DFT results

formula	symmetry	case	theory	remark	result
amorphous In-Ga-Zn oxide (In:Ga:Zn = 1:2:1)	-	O atom (bonded to 3 Ga at 1.88 to 1.89 Å), defect-free, quenched sample 2	r2SCAN meta-GGA	such values missed their lab check; a learned potential made the glass	NQCC C_Q for ¹⁷O 5.79 MHz; EFG asymmetry parameter η 0.32
pristine tungsten (110) substrate	-	O atom (in C5MoO5; bonded to C, and to W of the surface) of the adsorbed product of the step Mo(CO)6 → Mo(CO)5* + CO*, coverage 0.88 per nm²	RPBE ΔSCF on r2SCAN+rVV10 geometries	its lab check passed, but had no case like this; the product may have lower forms	O 1s core-level binding energy (CLBE, Fermi-level reference, aligned to one measured peak) 530.75 eV
CH2NH adsorbed on N/Ti-terminated TiN(100)	-	-	r2SCAN+rVV10//rev-vdW-DF2	the same calculation in rev-vdW-DF2 missed its lab check on binding energies	free energy of adsorption with harmonic vibrational contributions at 200 °C and 10 Pa 0.08 eV; free energy of adsorption with harmonic vibrational contributions at 300 °C and 10 Pa 0.32 eV; free energy of adsorption with harmonic vibrational contributions at 400 °C and 10 Pa 0.55 eV
gallium arsenide (GaAs)	F$\bar{4}$3m, no. 216	periodically ordered alloy containing 1 Y_Ga per 8 Ga lattice sites, neutral Ga7YAs8 cell of symmetry F-43m, in tension along [111], other stresses relaxed	DFT (PBEsol)	-	true tensile stress σ at ε = 13.2% 8.31 GPa; true tensile stress σ at ε = 13.8% 8.24 GPa; true tensile stress σ at ε = 14.4% 8.09 GPa; true tensile stress σ at ε = 15% 7.73 GPa
hydroxylated monoclinic HfO$_{2}$($\bar{1}$11) surface (2.3 terminal OH/nm², 2.3 bridging OH/nm²)	-	O atom (in C4H13HfN2O; bonded to H and Hf) of the adsorbed product of the step O-Hf(NMe2)3* + H2O → O-Hf(NMe2)2(OH)* + HNMe2 (earlier: Hf(NMe2)4 binds at O-H and loses NMe2 as HNMe2), coverage 0.76 per nm²	r2SCAN on r2SCAN+rVV10 geometries	the product may have lower forms	ground-state Bader charge of O -1.31 e; Bader atomic charge q(O) in the core-hole final state, hole charge counted -0.81 e; core-hole-induced increase in the adsorbate's Bader electron count (overestimates CT) 0.23
AlH(CH$_{3}$)$_{2}$Br* + TiBr$_{3}$* → Al(CH$_{3}$)$_{2}$Br* + TiHBr$_{3}$* step on the (110) surface of Al$_{3}$Ti with Al termination	-	-	rev-vdW-DF2	this method missed its lab check; the program warned about an electronic state; the path may rise further; only an estimate, as no saddle converged; further bonds break past the saddle	E$_{act}$ vs. separately adsorbed reactants 0.63 eV
pristine molybdenum (110) substrate	-	C atom (bonded to H, 2 C and Ru; one of 4 alike) of intact adsorbed tricarbonyl(1,3-cyclohexadiene)ruthenium, coverage 0.89 per nm²	PBEsol ΔSCF on r2SCAN+rVV10 geometries	its lab check passed, but had no case like this; a charge-transfer final state, so the main line may lie higher	C 1s core-level binding energy (CLBE, Fermi-level reference, aligned to one measured peak) 284.18 eV
one H sitting in an O vacancy of amorphous In-Zn oxide having In:Zn = 2:1	-	charge -1, with H bonded to Zn at 1.80 Å, In at 1.92 Å, Zn at 2.15 Å, and 2.60 Å from the nearest O	r2SCAN meta-GGA	a learned potential made the glass; this method's wavenumbers just missed their lab check	highest hydrogen mode frequency, harmonic 1354 cm^-1; Bader charge of H -0.49 e
O vacancy near the amorphous Al$_{2}$O$_{3}$/β-Ga$_{2}$O$_{3}$($\bar{2}$01) interface	-	2.6 Å into the amorphous Al2O3 from interface 2, at a site bonded to 3 Al	r2SCAN meta-GGA	one site in one model; includes a wider rearrangement of the stack; not converged with the cell's size; a lower structure may be missing; the same calculation in HSE06 missed its lab check	ε(+2/0) − E$_{VBM}$(β-Ga$_{2}$O$_{3}$) 2.97 eV
SrTiO$_{3}$ in the perovskite structure with 1 La and 1 Al substituting for Sr and Ti, respectively, per 4 f.u.	-	lowest arrangement found, (110) film at 0% biaxial strain, space group P1, pseudocubic axes a ≤ b	DFT-LDA	the same calculation in r2SCAN+rVV10 missed its lab check; for one orientation of the dopants; the cell is polar, so this may be a frozen ferroelectric's response; r2SCAN+rVV10 missed a lab check of how strain shifts anatase's soft mode; omits the quantum motion that keeps real SrTiO3 non-polar	a-axis soft-mode frequency 95 cm^-1; soft-mode wavenumber along b 102 cm^-1; soft-mode frequency (E ∥ c) 180 cm^-1; soft-mode fraction of the ionic dielectric constant along a 0.17; relative weight of the soft mode in the phonon part of the permittivity (E ∥ b) 0.23; ratio of the soft-mode dielectric strength to the ionic permittivity along c 0.34
AlN(0001), with NH2 on three in four of the top Al atoms and NH3 on the rest, carrying the product of Ru(tmm)(CO)3 → Ru(tmm)(CO)2* + CO	-	H2 adsorbed, 1.00 nm² cell, gas at 10 Pa	transition-state theory on rev-vdW-DF2//r2SCAN+rVV10	not checked against measurements; the polar slab has an unscreened field; the precursor's own reaction is doubtful	log₁₀ of the equilibrium fractional surface coverage of the undissociated molecule at 250 °C, reactions excluded -7.1
gaseous NiH2	-	name: nickel dihydride	B2GP-PLYP-D3(BJ)//ωB97X-D3(BJ)	not checked against measurements; a ground state's spin is unsure	ionization energy without geometry relaxation 9.84 eV; IE_ad (rearranged cation structure) 6.69 eV; adiabatic electron affinity 2.33 eV
short-circuited Al(001)/PbZr$_{0.5}$Ti$_{0.5}$O$_{3}$(001)/Al(001) capacitor with a tetragonal P4mm film	-	17 cation planes thick, ending in (Zr,Ti)O2, ordered alloy, fcc Al strained to fit the film, abrupt single-domain model, planes counted from the interface that the polarization points away from	r2SCAN+rVV10	not checked against measurements	mean cation Bader charge q$_{Bader}$ in cation plane 7 2.45 e; mean cation Bader charge q$_{Bader}$ in cation plane 8 1.40 e; mean cation Bader charge q$_{Bader}$ in cation plane 9 2.45 e; mean cation Bader charge q$_{Bader}$ in cation plane 10 1.40 e; mean cation Bader charge q$_{Bader}$ in cation plane 11 2.45 e; mean cation Bader charge q$_{Bader}$ in cation plane 12 1.40 e
the gas-phase dissociative electron attachment e⁻ + GeF2(OH)2 → GeF2(OH) + OH⁻	-	-	ωB97M-V//ωB97X-D3(BJ)	not checked against measurements	E$_{th}$ (thermochemical, 0 K) 2.67 eV
zirconium (Zr)	P6$_{3}$/mmc, no. 194	Nb substituting for Zr at the I2 intrinsic stacking fault on (0001)	PBEsol on r2SCAN geometries	not checked against measurements	E$_{seg}$ at the site nearest the fault plane, negative for binding -0.095 eV
gaseous CH3CH2OSi(O)(OCH2CH3)CH2CH2CH2NH2	-	-	ωB97M-V//ωB97X-D3(BJ)	not checked against measurements	adiabatic electron affinity 3.40 eV
amorphous InGaZnO4 of low density (5.53 g/cm³)	-	O atom (bonded to 1 Ga and 3 Zn at 1.86 to 2.08 Å), defect-free, quenched sample 1	r2SCAN with semicore states	such values missed their lab check; a learned potential made the glass	NQCC C_Q for ¹⁷O -2.45 MHz
amorphous InZnO_x (In/Zn = 1/1)	-	O atom (bonded to 4 In; 2.89 Å from the defect) at an O vacancy holding two H (charge +2; as one H on metal and a hydroxyl; the missing O was bonded to 4 In; nearest metals In at 2.0 Å, In at 2.1 Å, In at 2.4 Å, In at 2.6 Å and In at 3.5 Å)	LAK on r2SCAN geometries	such values missed their lab check; a learned potential made the glass; the sign means little, as η is near 1	NQCC C_Q for ¹⁷O 1.16 MHz
Si(GeH$_{3}$)F$_{2}$-H with aqueous solvation	-	before any attack on the bond shown by the dash	ωB97M-V/SMD//B3LYP-D4	-	Si-H WBO (bond to leaving group) 0.88; partial charge on the central Si from IAO population analysis 1.38 e; intrinsic atomic orbital (IAO) charge of the departing hydrogen -0.18 e; highest occupied molecular orbital (HOMO) energy -10.286 eV; lowest unoccupied molecular orbital (LUMO) energy (state may be diffuse) 1.073 eV
Si(ads) on the Ir (111) facet	-	1.7 Si atoms/nm², most stable site	r2SCAN+rVV10 on rescaled rev-vdW-DF2 geometries	the same calculation in rev-vdW-DF2 missed its lab check on pure metals	adsorption energy (Si taken from solid Si, negative if exothermic) -1.41 eV
the reaction 11/3 TiSi2(s) + Ti(CH3)2Cp2(g) → 22/3 SiC(s) + 14/3 TiC(s) + 8 H2(g)	-	-	rev-vdW-DF2	this method missed its lab check, putting depositions too far uphill	electronic energy change of the reaction, ΔE -6.19 eV; free energy of reaction, ΔG$_{r}$, at 200 °C and a partial pressure of 1 bar for each gas -11.10 eV; free energy of reaction, ΔG$_{r}$, at 300 °C and a partial pressure of 1 bar for each gas -11.76 eV; free energy of reaction, ΔG$_{r}$, at 400 °C and a partial pressure of 1 bar for each gas -12.43 eV
B2 LaMg	Pm$\bar{3}$m, no. 221	r2SCAN structure	r2SCAN meta-GGA	-	ρλ at constant λ 16.0 ×10⁻¹⁶ Ω m²
polar orthorhombic (Pca21) HfO2 with Ca on 3.12% of the cation sites and compensating vacancies on 1.56% of the O sites	-	clamped to the polar phase's (111) plane at -1% biaxial strain, in its own lowest orientation, one quasi-random Hf31CaO63 cell	r2SCAN+rVV10	not checked against measurements	shortest axis of the pseudocubic unit cell 5.005 Å; intermediate pseudocubic lattice parameter 5.047 Å; long-axis lattice parameter of the pseudocubic cell 5.212 Å
CCN* → CN* + C* on Rh(211)	-	-	optB88-vdW//rev-vdW-DF2	not checked against measurements	energy of reaction with all species adsorbed separately -0.97 eV
gaseous AlCl2(SH)	-	name: dichloro(sulfanyl)aluminium	binary-encounter-Bethe (BEB) theory on Hartree-Fock orbitals with an ωB97M-V threshold	not checked against measurements	total electron ionization cross section at 100 eV 11.6 Å²; total electron ionization cross section at 200 eV 8.80 Å²; total electron ionization cross section at 500 eV 4.97 Å²; total electron ionization cross section at 1000 eV 2.96 Å²
RuSi	Pm-3m	free-standing 0.57 nm diameter [100] nanowire, 6 atoms per repeat, as Ru3Si3	RPBE on rescaled r2SCAN geometries	this method missed its lab check on elements' work functions	Φ 4.03 eV
dissociation of an isolated CF$_{3}$CHF molecule into CF$_{3}$CF and H⁻ upon capture of a free electron	-	parent molecule: 1,2,2,2-tetrafluoroethyl radical	PBE0-D3(BJ)//ωB97X-D3(BJ)	not checked against measurements	E$_{th}$ (thermochemical, 0 K) 3.72 eV
gaseous SiF3(Me-amd)⁻	-	doublet, anion of: (N,N'-dimethylacetamidinato)trifluorosilane	ωB97X-D3(BJ)	the ion is at best metastable	Hirshfeld charge of the silicon atom 0.46 e; min. signed Hirshfeld charge on one F atom -0.29 e; highest net charge on an individual fluorine atom from Hirshfeld population analysis -0.26 e; Hirshfeld charge on the N,N'-dimethylacetamidinato ligand -0.65 e; Hirshfeld atomic spin population of silicon 0.05; Hirshfeld spin population ρ$_{spin}$ of each F 0.00
amorphous Ga-Zn oxide (Ga:Zn = 5:1)	-	Ga atom (neighbours O at 1.85, 1.91 and 1.92 Å; nearest metal Zn at 2.86 Å; 1.63 Å from the defect) with the most spin in its sphere at an O vacancy (charge +1; the missing O was bonded to 3 Ga; nearest metals Ga at 1.6 Å, Ga at 2.7 Å, Ga at 2.8 Å, Ga at 3.1 Å and Ga at 3.4 Å)	HSE06 on r2SCAN geometries	not checked against measurements; a learned potential made the glass; this method's Ga and In couplings were 30 to 70% too small in two measured radicals; the isotropic part lacks core polarization; this form is never the stable one in HSE06	Fermi contact term of the ⁶⁹Ga nucleus 4064 MHz; ⁶⁹Ga principal hyperfine coupling (smallest in magnitude) 3979 MHz; intermediate-magnitude principal value of the ⁶⁹Ga hyperfine tensor 3980 MHz; principal ⁶⁹Ga hyperfine coupling constant of largest magnitude 4235 MHz
Ga3≡N• dangling bond near the SiO$_{2}$/polar GaN interfaces	-	0.9 Å into the GaN from interface 2, the N face, (000-1), of GaN against SiO2, total charge 0, reaction: N• + H2 → N-H + H	r2SCAN meta-GGA	one path at one site in one model; a higher saddle may be missing; not checked against measurements	E$_{TS}$ − E(DB⁰) − E(H$_{2}$, gas) 1.10 eV
a-InGaZnO (In:Ga:Zn = 2:3:1)	-	In atom (neighbours O at 2.09, 2.16, 2.23, 2.25, 2.26 and 2.28 Å; nearest metal Ga at 3.09 Å; 4.36 Å from the defect) at an O vacancy (charge +1; the missing O was bonded to 1 In and 2 Ga; nearest metals Ga at 1.9 Å, In at 2.6 Å, Ga at 2.8 Å, In at 3.2 Å and Ga at 3.5 Å)	LAK on r2SCAN geometries	a learned potential made the glass; it may ionize in a larger cell; this form is never the stable one in HSE06	s contribution to the local spin moment in the PAW sphere 0.005 electrons; p-orbital spin population in the atom's PAW sphere 0.000 electrons; on-site d spin population (PAW sphere) 0.000 electrons
H-terminated Si(100)-(2×1) with one H per dimer atom	-	reaction Si-H* + SiHCl3 → Si-Cl* + SiH2Cl2 (ligand's swap with surface hydrogen), 1.18 nm² cell	r2SCAN+rVV10	-	TS bond length of the new Si-Cl bond 2.58 Å; TS bond length of the new Si-H bond 1.59 Å; TS bond length of the scissile Si-H bond 1.69 Å; TS bond length of the scissile Si-Cl bond 2.36 Å